Computed values

DD-RSH-CAM predicts that Al1 Au1 I4 (I-4, no. 82) has a calculated band-gap energy of 4.42 eV.
HSE06 predicts that CsCl-type RhIn (Pm-3m, no. 221) ((110)-plane biaxial strain: -1.6%) has a calculated band-gap energy of 0.00 eV.
AM05 predicts that Ag3 Pt1 (Pm-3m, no. 221) has a calculated band-gap energy of 0.00 eV.
MN12-SX gives K1 Se4 Te1 Tl1 (Cm, no. 8) ((001)-plane biaxial strain: +0.8%) a calculated band-gap energy of 1.52 eV.
HSE06+D3 predicts that CS14 (R-3m) (at 3 GPa) has a calculated band-gap energy of 3.38 eV.
SCAN predicts that Al4PAs2Sb (I-42m) (+3% uniaxial strain along [100]) has a calculated band-gap energy of 1.35 eV.
r2SCAN+D3(BJ)-ATM predicts that Ca1 Mg1 Se3 Sr1 (C2/c, no. 15) has a calculated band-gap energy of 2.75 eV.
HSE12s+SOC predicts that Al1 La1 Pd2 (Pmmn, no. 59) (in the unit cell of SrPd2Al) has a calculated band-gap energy of 0.00 eV.
PBEsol+DMFT predicts that Ag1 F6 Rb2 Rh1 (Fm-3m, no. 225) has a calculated band-gap energy of 1.83 eV.
mBEEF predicts that Ga1 P1 (P6_3/mmc, no. 194) (at 2 GPa) has a calculated band-gap energy of 0.00 eV. Measurements on Ga1 P1 (zincblende, F-43m) at ambient pressure find a band gap of 2.27 eV (300 K, indirect).
HSE06 predicts that O4 Zn2 Zr1 (Imma, no. 74) has a calculated band-gap energy of 3.89 eV.
PBE0 predicts that As1 P1 Sc2 Se8 (C2, no. 5) (remark: doubtful) has a calculated band-gap energy of 1.52 eV.
r2SCAN+SOC predicts that Ta5 V1 (Cmmm, no. 65) ((010)-plane biaxial strain: +2.25%) has a calculated band-gap energy of 0.00 eV.
B3LYP predicts that stannite-type Ag2ZnSnS4 has a calculated band-gap energy of 1.56 eV.
HISS predicts that chalcostibite CuSbS2 (Pnma, no. 62) has a calculated band-gap energy of 1.93 eV. In experiments on CuSbS2 (Pnma), the optical gap is 1.5 eV (surface oxidised to antimony oxide, optical measurements).
HSE06 predicts that Nb1 Ru5 (P-62m, no. 189) has a calculated band-gap energy of 0.00 eV.
PBEsol predicts that Lu1 Sc1 Se2 (R3m, no. 160) has a calculated band-gap energy of 0.00 eV.
HSE06 predicts that Al3 Ge1 In3 Sc3 Sn2 (P-1, no. 2) has a calculated band-gap energy of 0.00 eV.
CAM-B3LYP gives Al2 In1 P2 Sb1 (Imm2, no. 44) (in the unit cell of InAl2P2As) a calculated band-gap energy of 3.45 eV.
HSE06 gives Br4 Cs2 F2 Ge1 Sn1 (Pm, no. 6) a calculated band-gap energy of 3.56 eV.
r²SCAN predicts that Mg1 S1 Te3 Zn3 (R3m, no. 160) has a calculated band-gap energy of 1.68 eV.
HSE06 predicts that Al1 Be1 Ga1 Se4 (I-4, no. 82) ((001)-plane biaxial strain: -1.6%) has a calculated band-gap energy of 2.91 eV.
PBEsol gives Br1 Cl1 Sr1 (R-3m, no. 166) ((11-20)-plane biaxial strain: +1%) a calculated band-gap energy of 4.57 eV.
DD-r2SCANH predicts that Bi1 Nb1 O4 (C2, no. 5) has a calculated band-gap energy of 4.38 eV. As measured, Bi1 Nb1 O4 (phase not stated) has a band gap of 2.6 eV.
r²SCAN predicts that As2 Ga3 In2 Sb3 (R3m, no. 160) ((10-10)-plane biaxial strain: +0.5%) has a calculated band-gap energy of 0.00 eV.
HSE06 predicts that Nb1 Ru1 Ti2 (P4/mmm, no. 123) has a calculated band-gap energy of 0.00 eV.
HSE06 predicts that Ag1 Cl3 Zn1 (P-31m, no. 162) has a calculated band-gap energy of 3.97 eV.
LDA+SOC predicts that ZrAgZn2 (F-43m) has a calculated band-gap energy of 0.00 eV.
PBEsol gives As1 Cd1 K1 (P4/nmm, no. 129) a calculated band-gap energy of 0.18 eV.
LDA predicts that As2 Bi1 P1 S6 (Pm, no. 6) has a calculated band-gap energy of 0.62 eV.
WC gives Ge1 Pt2 Sn1 Zr2 (R3m, no. 160) a calculated band-gap energy of 1.04 eV.
HISS+SOC predicts that Ge5 S1 Se1 Te3 (Cm, no. 8) (+2% equibiaxial strain in (001), other strain components zero) has a calculated band-gap energy of 0.63 eV.